Calculated properties

NaCl-type AlN with zinc substituting for 2.08% of the cations and oxygen for 2.08% of the anions, σ = 0, single SQS configuration, Al47ZnN47O by GGA-PBEsol (remark: the same calculation in r2SCAN+rVV10 missed its lab check) -> energy relative to the wurtzite phase 219.9 meV per formula unit
rock salt-type AlN:Zn,Zr (8.33% Zn, 8.33% Zr, relative to all cations), σ = 0, single SQS configuration, Al40Zn4Zr4N48 by LDA (remark: the same calculation in r2SCAN+rVV10 missed its lab check) -> energy relative to the wurtzite phase 197.9 meV per formula unit
Lu-doped zinc-blende GaN (4.17% of cations replaced), σ = 0, single SQS configuration, Ga46Lu2N48 by GGA-PBEsol (remark: not checked against measurements) -> energy relative to the wurtzite phase 16.2 meV per formula unit
layered hexagonal (held flat) Al0.67Sc0.33N with Mg on 8.33% of the cation sites and Ti on 8.33% of the cation sites, stress-free, one quasi-random Al24Sc16Ti4Mg4N48 cell by r²SCAN (remark: not checked against measurements) -> energy relative to the wurtzite phase 27.9 meV per formula unit
In-doped zinc-blende Al0.83Sc0.17N (2.08% of cations replaced), σ = 0, single SQS configuration, Al39Sc8InN48 by r²SCAN (remark: not checked against measurements) -> energy relative to the wurtzite phase 70.3 meV per formula unit
gallium-doped Al0.75Sc0.25N, hexagonal BN-like polymorph with planarity enforced, 16.7% cation-site doping, σ = 0, single SQS configuration, Al28Sc12Ga8N48 by r²SCAN+rVV10 (remark: not checked against measurements) -> energy relative to the wurtzite phase 165.9 meV per formula unit
zb-Al0.75Sc0.25N supercell whose cation sublattice is 4.17% zinc and whose anion sublattice is 4.17% oxygen, σ = 0, single SQS configuration, Al34Sc12Zn2N46O2 by LDA (remark: not checked against measurements) -> energy relative to the wurtzite phase 91.9 meV per formula unit
gadolinium-doped Ga0.75Sc0.25N, hexagonal BN-like polymorph with planarity enforced, 12.5% cation-site doping, σ = 0, single SQS configuration, Ga30Sc12Gd6N48 by r²SCAN (remark: not checked against measurements) -> energy relative to the wurtzite phase 209.7 meV per formula unit
rock salt GaN with Hf on 18.8% of the cation sites and compensating vacancies on 6.25% of the cation sites, stress-free, one quasi-random Ga36Hf9N48 cell by LDA (remark: the same calculation in r2SCAN+rVV10 missed its lab check) -> energy relative to the wurtzite phase 393.3 meV per formula unit
rock salt Ga0.75Sc0.25N with Lu on 16.7% of the cation sites, stress-free, one quasi-random Ga28Sc12Lu8N48 cell by r²SCAN+rVV10 (remark: this method missed its lab check) -> energy relative to the wurtzite phase 265.8 meV per formula unit
NaCl-type AlN with La substituting 8.33% of the cations, σ = 0, single SQS configuration, Al44La4N48 by HSE06 on r²SCAN+rVV10 geometries (remark: the same calculation in r2SCAN+rVV10 missed its lab check) -> energy relative to the wurtzite phase 397.7 meV per formula unit
Er-doped zinc-blende GaN (8.33% of cations replaced), σ = 0, single SQS configuration, Ga44Er4N48 by HSE06 on r²SCAN+rVV10 geometries (remark: not checked against measurements) -> energy relative to the wurtzite phase 30.4 meV per formula unit
Sc-doped zinc-blende GaN (50% of cations replaced), σ = 0, single SQS configuration, Ga24Sc24N48 by HSE06 on r²SCAN+rVV10 geometries (remark: not checked against measurements) -> energy relative to the wurtzite phase 107.9 meV per formula unit
ZnO:Li,In (8.33 and 8.33 cat%, respectively), layered hexagonal structure with the layers fixed flat, σ = 0, single SQS configuration, Zn40Li4In4O48 by GGA-PBEsol (remark: not checked against measurements) -> energy relative to the wurtzite phase 77.5 meV per formula unit
zinc blende AlN with Ga on 66.7% of the cation sites, stress-free, one quasi-random Ga32Al16N48 cell by GGA-PBEsol (remark: not checked against measurements) -> energy relative to the wurtzite phase 17.8 meV per formula unit
zinc blende Al0.75Sc0.25N with Ga on 50% of the cation sites, stress-free, one quasi-random Ga24Sc12Al12N48 cell by r²SCAN+rVV10 (remark: not checked against measurements) -> energy relative to the wurtzite phase 66.6 meV per formula unit
yttrium-doped Al0.67Sc0.33N, hexagonal BN-like polymorph with planarity enforced, 2.08% cation-site doping, σ = 0, single SQS configuration, Al31Sc16YN48 by r²SCAN (remark: not checked against measurements) -> energy relative to the wurtzite phase 87.9 meV per formula unit
sphalerite-structure AlN:(Mg,Ti) with 16.7 at.% Mg and 16.7 at.% Ti relative to all cations, σ = 0, single SQS configuration, Al32Mg8Ti8N48 by r²SCAN+rVV10 (remark: not checked against measurements) -> energy relative to the wurtzite phase 48.0 meV per formula unit
zinc blende AlN with compensating cation and N vacancies on 4.17% and 4.17% of their respective sites, σ = 0, Al46N46 supercell by r²SCAN (remark: not checked against measurements) -> energy relative to the wurtzite phase 84.7 meV per formula unit
B-doped zinc-blende Al0.67Sc0.33N (16.7% of cations replaced), σ = 0, single SQS configuration, Al24Sc16B8N48 by HSE06 on r²SCAN+rVV10 geometries (remark: not checked against measurements) -> energy relative to the wurtzite phase 126.7 meV per formula unit
zinc blende GaN with B on 20.8% of the cation sites, stress-free, one quasi-random Ga38B10N48 cell by r²SCAN+rVV10 (remark: not checked against measurements) -> energy relative to the wurtzite phase 28.2 meV per formula unit
NaCl-type GaN with Sc substituting 33.3% of the cations, σ = 0, single SQS configuration, Ga32Sc16N48 by GGA-PBEsol (remark: the same calculation in r2SCAN+rVV10 missed its lab check) -> energy relative to the wurtzite phase 340.8 meV per formula unit
rock salt AlN with Zn on 16.7% of the cation sites and Ta on 8.33% of the cation sites, stress-free, one quasi-random Al36Zn8Ta4N48 cell by LDA (remark: the same calculation in r2SCAN+rVV10 missed its lab check) -> energy relative to the wurtzite phase 243.1 meV per formula unit
zinc-substituted zincblende Al0.75Sc0.25N with a cation-site dopant fraction of 18.8% balanced by vacancies at 6.25% of the nitrogen positions, σ = 0, single SQS configuration, Al27Sc12Zn9N45 by HSE06 on r²SCAN+rVV10 geometries (remark: not checked against measurements) -> energy relative to the wurtzite phase 106.9 meV per formula unit